Simulation summary

Formula	Symmetry	Functional	Remark	Result
Ti2P4Te	P-6m2, No. 187	PET-MAD-S 1.6 (machine-learned potential)	-	elastic stiffness c11 86.13 GPa; elastic stiffness c12 92.61 GPa; elastic stiffness c13 24.33 GPa; elastic stiffness c33 170.3 GPa; elastic stiffness c44 10.95 GPa
ZrSi2Nb2N5	R3m, No. 160	PET-OMAD-S (machine-learned potential)	-	elastic stiffness c11 395.8 GPa; elastic stiffness c12 216.0 GPa; elastic stiffness c13 153.9 GPa; elastic stiffness c33 372.6 GPa; elastic stiffness c44 -319.5 GPa
Ti-Cu compound TiCu	R-3m, No. 166	PET-MAD-S 1.6 (machine-learned potential)	-	elastic stiffness c11 174.2 GPa; elastic stiffness c12 123.5 GPa; elastic stiffness c13 99.43 GPa; elastic stiffness c33 261.2 GPa; elastic stiffness c44 43.39 GPa
SnZn3O4	P3m1	MACE-MPA-0 (machine-learned potential)	doubtful: the cell is unstable against strain in DFT	elastic stiffness c11 139.1 GPa; elastic stiffness c12 74.84 GPa; elastic stiffness c13 50.03 GPa; elastic stiffness c33 152.3 GPa; elastic stiffness c44 -27.10 GPa
CsAsF6 (cesium hexafluoroarsenate)	R-3, No. 148	DFT (PBE)	doubtful: the cell is unstable against strain in DFT	elastic stiffness c11 -7.12 GPa; elastic stiffness c12 -19.59 GPa; elastic stiffness c13 -10.52 GPa; elastic stiffness c33 15.44 GPa; elastic stiffness c44 2.31 GPa
NaReO4	I41/amd	MACE-MPA-0 (machine-learned potential)	-	elastic stiffness c11 38.63 GPa; elastic stiffness c12 8.52 GPa; elastic stiffness c13 28.91 GPa; elastic stiffness c33 44.60 GPa; elastic stiffness c44 -22.65 GPa
Ni2InGe (nickel indium germanide)	Fm-3m, No. 225	MACE-MPA-0 (machine-learned potential)	doubtful: the cell is unstable against strain in DFT	elastic stiffness c11 121.6 GPa; elastic stiffness c12 111.0 GPa; elastic stiffness c44 -92.12 GPa
ordered Ta0.5Nb0.5Cl4	P422, No. 89	PET-OMat-S (machine-learned potential)	-	elastic stiffness c11 5.87 GPa; elastic stiffness c12 -1.05 GPa; elastic stiffness c13 0.61 GPa; elastic stiffness c33 117.2 GPa; elastic stiffness c44 0.53 GPa